Computed values

monoclinic HfO₂, complex formed by a S atom occupying an O lattice site and an interstitial N atom (S(O)–Nᵢ) by PBE0 (remark: S_O–N_i(+3) can rearrange into a lower defect; S_O–N_i can rearrange into a lower defect; N_i can rearrange into a lower defect; a level of S_O–N_i may be missing) -> binding energy (positive = bound) for (S(O)-Nᵢ)••• formed from S(O)•• + Nᵢ• 0.91 eV